crystal & space group & system & theory & avg. 1NN radial relaxation around the defect (+ outward, − inward) [Å] & max. displacement of host atoms [Å] \\
\hline
monoclinic Li3 O4 Ru1 & P2/c & Va(O)⁰ (next to 4 Li and 2 Ru), 32-atom cell & HSE & 0.083 & 0.222 \\
rhombohedral Fe1 Li1 O3 & R3̄ & Va(Li)⁰, 40-atom cell & r²SCAN & 0.044 & 0.105 \\
rhombohedral Bi1 Fe1 La2 O6 & R3 & Bi(La)⁰ (site 2 of 2), 30-atom cell & HSE & -0.024 & 0.143 \\
monoclinic Ga6 N5 Sb1 & Pm & Va(N)⁰ (site 3 of 5), 24-atom cell & r²SCAN & -0.053 & 0.339 \\
monoclinic ordered In₀.₇₅Ga₀.₂₅Se₀.₂₅S₀.₇₅ & Pm & Va(In)⁰ (next to 1 In, 2 S and 1 Se), 32-atom cell & HSE & 0.191 & 0.822 \\
TlCuZrSe3 & Cmcm & neutral Se vacancy (4-fold site), 36-atom cell & r²SCAN & -0.265 & 0.730 \\
cubic La4 Rh3 & I4̄3d & Rh(La)⁰, 28-atom cell & r²SCAN & -0.843 & 0.905 \\
tetragonal Ag1 Al2 Li1 Se4 & I4̄ & Va(Al)⁰ (site 2 of 2), 32-atom cell & r²SCAN & 0.014 & 0.166 \\
CuPt-type PdAg & - & Ag(Pd)⁰, 32-atom cell & r²SCAN & 0.015 & 0.015 \\
cubic Au1 In1 Pd1 Y1 & F4̄3m & Au(Pd)⁰, 32-atom cell & r²SCAN & 0.023 & 0.040 \\
orthorhombic La1 N2 O1 Ta1 & Pbcm & Va(La)⁰, 40-atom cell & r²SCAN & 0.210 & 0.355 \\
Cd6ZnS2Se5 & R3m & neutral Zn-on-Cd antisite (site 1 of 6), 42-atom cell & r²SCAN & -0.161 & 0.197 \\
monoclinic Ag2 Al1 Cu1 & P2/m & Va(Al)⁰, 32-atom cell & r²SCAN & -0.001 & 0.180 \\
rhombohedral Cd7 S1 Te6 & R3m & Va(Te)⁰ (site 3 of 6), 42-atom cell & r²SCAN & -0.155 & 1.144 \\
tetragonal Bi2 In9 Sn1 & P4/mmm & Sn(In)⁰ (site 3 of 4), 24-atom cell & GGA-PBEsol & -0.004 & 0.068 \\
tetragonal ordered Rb₀.₅Na₀.₅MgBi & P4mm & Va(Mg)⁰, 24-atom cell & r²SCAN & -0.027 & 0.380 \\